an optimally tuned hybrid (PBE-based, with a spin-orbit correction) predicts that ZnAl2SnP4 (space group I-42m) has a computed difference between the minimum direct gap and the fundamental gap with the optimally tuned hybrid functional of 0.27 eV.
an optimally tuned hybrid (PBE-based, with a spin-orbit correction) predicts that yavapaiite-type BaTi(PO4)2 has a computed difference between the minimum direct gap and the fundamental gap with the optimally tuned hybrid functional of 0.04 eV.
an optimally tuned hybrid (PBE-based, with a spin-orbit correction) predicts that ilmenite-type LiAsO3 has a computed difference between the minimum direct gap and the fundamental gap with the optimally tuned hybrid functional of 0.22 eV.
an optimally tuned hybrid (PBE-based) gives ScO2 (space group C2/m, no. 12) a computed difference between the minimum direct gap and the fundamental gap with the optimally tuned hybrid functional of 0.15 eV, a tuned short-range Hartree–Fock exchange fraction of 25.6 % and a spatial spread of the Wannier orbital on which the hybrid functional is tuned of 1.13 Å².
an optimally tuned hybrid (PBE-based) gives Tb2Te3 (space group Fddd, no. 70) (remark: 4f levels left out) a computed difference between the minimum direct gap and the fundamental gap with the optimally tuned hybrid functional of 0.02 eV, a tuned short-range Hartree–Fock exchange fraction of 38.1 % and a spatial spread of the Wannier orbital on which the hybrid functional is tuned of 3.35 Å².
an optimally tuned hybrid (PBE-based, with a spin-orbit correction) gives Cu4HfTe4 (space group I-42m) a computed difference between the minimum direct gap and the fundamental gap with the optimally tuned hybrid functional of 0.26 eV.
an optimally tuned hybrid (PBE-based, with a spin-orbit correction) gives InGeTe3 (space group P-31m, no. 162) a computed difference between the minimum direct gap and the fundamental gap with the optimally tuned hybrid functional of 0.19 eV.
an optimally tuned hybrid (PBE-based, with a spin-orbit correction) gives Ga3SiCN3 (space group Pm, no. 6) a computed difference between the minimum direct gap and the fundamental gap with the optimally tuned hybrid functional of 0.00 eV.
an optimally tuned hybrid (PBE-based, with a spin-orbit correction) gives ordered ZnSe0.25S0.75 (space group R3m, no. 160) a computed difference between the minimum direct gap and the fundamental gap with the optimally tuned hybrid functional of 0.00 eV.
an optimally tuned hybrid (PBE-based) gives CaMgF4 (space group C2/c, no. 15) a computed difference between the minimum direct gap and the fundamental gap with the optimally tuned hybrid functional of 0.03 eV, a tuned short-range Hartree–Fock exchange fraction of 46.6 % and a spatial spread of the Wannier orbital on which the hybrid functional is tuned of 0.57 Å².
an optimally tuned hybrid (PBE-based, with a spin-orbit correction) predicts that BaCu2SnS4 (space group P3121) has a computed difference between the minimum direct gap and the fundamental gap with the optimally tuned hybrid functional of 0.01 eV.
an optimally tuned hybrid (PBE-based, with a spin-orbit correction) gives AgAlTe2 (space group I-42d) a computed difference between the minimum direct gap and the fundamental gap with the optimally tuned hybrid functional of 0.00 eV.
an optimally tuned hybrid (PBE-based, with a spin-orbit correction) predicts that fluorite ZrO2 has a computed difference between the minimum direct gap and the fundamental gap with the optimally tuned hybrid functional of 0.40 eV.
an optimally tuned hybrid (PBE-based, with a spin-orbit correction) predicts that CuMg2AlSe4 (space group I-42m, no. 121) has a computed difference between the minimum direct gap and the fundamental gap with the optimally tuned hybrid functional of 0.00 eV.
an optimally tuned hybrid (PBE-based, with a spin-orbit correction) gives Ca2AlNbO6 (space group P2_1/c, no. 14) a computed difference between the minimum direct gap and the fundamental gap with the optimally tuned hybrid functional of 0.08 eV.
an optimally tuned hybrid (PBE-based, with a spin-orbit correction) predicts that stannite-type Cu2ZnSnS4 has a computed difference between the minimum direct gap and the fundamental gap with the optimally tuned hybrid functional of 0.00 eV.
an optimally tuned hybrid (PBE-based, with a spin-orbit correction) gives BaLa2PdO5 (space group P4/mbm, no. 127) a computed difference between the minimum direct gap and the fundamental gap with the optimally tuned hybrid functional of 0.02 eV.
an optimally tuned hybrid (PBE-based) gives Li2SiO3 (space group Cmc2_1, no. 36) a computed difference between the minimum direct gap and the fundamental gap with the optimally tuned hybrid functional of 0.34 eV, a tuned short-range Hartree–Fock exchange fraction of 38.1 % and a spatial spread of the Wannier orbital on which the hybrid functional is tuned of 1.08 Å².
an optimally tuned hybrid (PBE-based, with a spin-orbit correction) gives Cu2B2Se3S (space group C2) a computed difference between the minimum direct gap and the fundamental gap with the optimally tuned hybrid functional of 0.00 eV.
an optimally tuned hybrid (PBE-based, with a spin-orbit correction) gives defect chalcopyrite ZnGa2S4 (space group I-4, no. 82) a computed difference between the minimum direct gap and the fundamental gap with the optimally tuned hybrid functional of 0.00 eV.
an optimally tuned hybrid (PBE-based, with a spin-orbit correction) predicts that ordered Ga0.25Al0.75N (space group Pm, no. 6) has a computed difference between the minimum direct gap and the fundamental gap with the optimally tuned hybrid functional of 0.00 eV.
an optimally tuned hybrid (PBE-based) gives Sc3O3(BO3) (space group Cm, no. 8) a computed difference between the minimum direct gap and the fundamental gap with the optimally tuned hybrid functional of 0.06 eV, a tuned short-range Hartree–Fock exchange fraction of 25.9 % and a spatial spread of the Wannier orbital on which the hybrid functional is tuned of 1.17 Å².
an optimally tuned hybrid (PBE-based, with a spin-orbit correction) predicts that defect chalcopyrite CdGa2S4 (space group I-4, no. 82) has a computed difference between the minimum direct gap and the fundamental gap with the optimally tuned hybrid functional of 0.00 eV.
an optimally tuned hybrid (PBE-based, with a spin-orbit correction) gives Ba2Zr7O16 (space group R-3) a computed difference between the minimum direct gap and the fundamental gap with the optimally tuned hybrid functional of 0.22 eV.